{"formula": "Al3NiTa2", "sg": "R-3m", "xc": "MS-B86bl", "electronic density of states near the Fermi level (within about 0.2 eV) [states/eV per atom]": 0.506}
{"formula": "Ge2TaTiV2", "sg": "P4mm", "xc": "DFT-HSE06", "electronic density of states near the Fermi level (within about 0.2 eV) [states/eV per atom]": 0.274}